Task: estimate the ωB97X-D3(BJ) result for gaseous CoMe2⁺ (triplet, cation of: dimethylcobalt).
Answer: Hirshfeld charge on the Co atom 0.66 e, Hirshfeld charge on each methyl ligand 0.17 e, Hirshfeld spin population on the Co atom 2.03 and Hirshfeld spin population on each methyl ligand -0.02

Task: estimate the GGA-PBEsol result for interstitial N at the Σ5 (310)[001] symmetric tilt grain boundary in θ-CuAl2 (0.91 nm² per solute atom) (remark: not checked against measurements).
Answer: Rice-Wang change in the work of separation per solute atom (negative if embrittling) (solute left where the cleavage finds it) -0.29 eV

Q: What does B2GP-PLYP-D3(BJ)//ωB97X-D3(BJ) give for the gas-phase dissociative ionization e⁻ + Pd(O2CH)2 → Pd(O2CH)⁺ + O2CH + 2 e⁻ (remark: not checked against measurements; spin-contaminated)?
A: The thermochemical threshold energy at 0 K is 12.66 eV.

Task: estimate the r²SCAN+rVV10 result for a surface O atom (bonded to H and Al, and to Al of the adsorbate; 0.1 Å below the adsorbate-free surface's top heavy atom) beside intact adsorbed AlCl3 on Al₂O₃ (amorphous, 7.2 surface OH per nm²) (adsorption density 0.90 nm⁻²) (remark: one small patch, and a learned potential made the glass; the surface is metastable, as it has a lower form; a bond of the surface opens).
Answer: bond length O-H 0.97 Å, bond length O-Al 1.84 Å and bond length O-Al (to the adsorbate) 1.80 Å

Q: What does PBE0-D3(BJ)/SMD//B3LYP-D4 give for the aqueous cleavage of the Si-N bond of Si(NHSiH3)3-NH2 (a cluster model of silicon nitride) by water (helped by H2SO4) (3 further explicit waters, etchant at 1 mol/L, its parts already together, associative path) (remark: this method missed its lab check; the change with temperature is unreliable; ωB97M-V's Si-N barriers are far below those from measured etch rates)?
A: The log10 of the Eyring rate per bond in s⁻¹ (80 °C, 1 mol/L of preassociated etchant) is 6.3 and the log10 of the Eyring rate per bond in s⁻¹ (160 °C, 1 mol/L of preassociated etchant) is 7.2.

Q: What does RPBE ΔSCF on r²SCAN+rVV10 geometries give for a C atom (in C2H5; bonded to 3 H and C) of reacted GaEt3 (split into C4H10Ga (on Ru) and C2H5 (on Ru)) on Ru(0001), with a quarter layer of O in hcp hollows (2×2) (coverage 0.99 per nm²) (remark: not checked against measurements; other products may be lower)?
A: The core-level C 1s binding-energy shift (relative to C bonded to 3 H and C in gaseous GaEt3, after adding the adsorbate-free surface's work function) is -1.45 eV.

Q: What does LAK on r²SCAN geometries give for an O atom (neighbours In at 2.11 Å (which has 5 O), In at 2.17 Å (4 O), In at 2.18 Å (6 O), In at 2.29 Å (6 O); 3.33 Å from the defect) at an O vacancy (charge +1; the missing O was bonded to 2 In and 1 Ga; nearest metals In at 1.8 Å, In at 2.1 Å, Ga at 2.6 Å, Ga at 3.2 Å and Ga at 3.4 Å) in amorphous In-Ga-O with In:Ga = 2:1 (remark: a learned potential made the glass; this form is never the stable one in HSE06)?
A: The net s spin on the atom (in its PAW sphere) is 0.004 electrons and the net p spin on the atom (in its PAW sphere) is 0.042 electrons.

Q: What does HSE give for a germanium atom occupying an aluminum lattice site next to a silicon atom occupying an aluminum lattice site (Ge_Al–Si_Al) in wurtzite AlN (lowest-energy configuration for each charge state) (remark: its two charges lie on unlike sites or axes; not checked against measurements)?
A: The transition level above valence band (0/-2) is 5.35 eV, the pressure coefficient of the transition level's height above the valence band (0/-2) is 21 meV/GPa and the pressure coefficient of the transition level's depth below the conduction band (0/-2) is 23 meV/GPa.

Task: estimate the optB88-vdW//rev-vdW-DF2 result for the reaction COOH* → COH* + O* on Ni(111) (remark: not checked against measurements).
Answer: reaction energy (each species adsorbed separately) -0.23 eV

Q: What does scalar-relativistic MP2 give for a pair of neutral He and Ni atoms in vacuum (lowest-energy electronic solution found, head-on encounter, energy as ECM) (remark: not checked against measurements)?
A: The distance of closest approach (at 1 eV) is 1.453 Å, the distance of closest approach (at 10 eV) is 0.934 Å, the distance of closest approach (at 30 eV) is 0.741 Å, the distance of closest approach (at 100 eV) is 0.526 Å, the distance of closest approach (at 300 eV) is 0.3613 Å and the distance of closest approach (at 1000 eV) is 0.2213 Å.

Q: What does r²SCAN+rVV10 give for one Ru atom coadsorbed with 0.25 monolayer of S on Cu(100) (remark: functionals disagree on its spin; the added element's arrangement is assumed)?
A: The distance to the nearest S atom (at its lowest site) is 2.35 Å, the height above the clean surface's outermost atom (at its lowest site) is 0.41 Å, the Bader charge (at its lowest site) is 0.34 e and the magnitude of its Hirshfeld spin moment (at its lowest site) is 1.96 μB.

Task: estimate the r²SCAN+rVV10 result for TiBr₄/Co(0001), clean surface (undissociated, 1.19 molecules/nm²).
Answer: deformation energy of the surface 0.27 eV, deformation energy of the adsorbate 3.35 eV, interaction energy of the deformed adsorbate and surface -6.95 eV, nonlocal dispersion term of the adsorption energy -0.91 eV, zero-point energy change on adsorption -0.01 eV and highest harmonic wavenumber of the adsorbate 312 cm-1